Calculations on a Zn atom (bonded to 3 O and 1 H; to 4 O without the defect; 1.92 Å from the defect) at an O vacancy holding one H (charge -1; as H on metal; the missing O was bonded to 1 In, 2 Ga and 1 Zn; nearest metals Zn at 2.1 Å, In at 2.2 Å, Ga at 2.2 Å, Ga at 2.8 Å and Zn at 3.1 Å) in amorphous In-Ga-Zn oxide (In:Ga:Zn = 1:4:1) with LAK on r²SCAN geometries (remark: such values missed their lab check; a learned potential made the glass; it may ionize in a larger cell; metals trap two of the electrons, and in HSE06 such forms are almost never as stable as charge +1) yield a QCC C_Q for Zn-67 of 19.0 MHz.
With LAK on r²SCAN geometries, we obtain for a Zn atom (bonded to 5 O at 1.98 to 2.49 Å) in amorphous In-Ga-Zn oxide (In:Ga:Zn = 2:1:2) (defect-free, quenched sample 6) (remark: such values missed their lab check; a learned potential made the glass) a QCC C_Q for Zn-67 of 26.3 MHz.